LC-ωPBE-D3(BJ)/SMD//B3LYP-D4 with no outer waters gives the binding of C₂H₃O₂⁻ to [Cu(C₂H₃O₂)(H₂O)] in water to give [Cu(C₂H₃O₂)₂]⁻ and H₂O (ligand, in any protonation state: acetate) (remark: the same calculation in ωB97M-V/SMD missed its lab check; the method's mean absolute error on like measurements is 8.8 log units) a log K for binding at 25 °C of 5.4.
DLPNO-CCSD(T)/CBS//B3LYP-D4 plus ωB97M-V/SMD solvation with no outer waters gives the reaction of [In(H₂O)₆]³⁺ with N₂H₄ in water to yield [In(N₂H₅)(OH)(H₂O)₄]³⁺ and H₂O (ligand, in any protonation state: hydrazine) (remark: the same calculation in ωB97M-V/SMD missed its lab check; the method's mean absolute error on like measurements is 9.5 log units) a log K for binding at 25 °C of 5.5.